substitutional Ru on Co sites at the Σ11 (113)[1-10] symmetric tilt grain boundary of fluorite-type CoSi$_{2}$ (area per solute atom of 0.94 nm²) was studied in RPBE (remark: not checked against measurements), where its E$_{seg}$,min (from a substitutional site in bulk CoSi$_{2}$, negative if bound) equals -1.22 eV.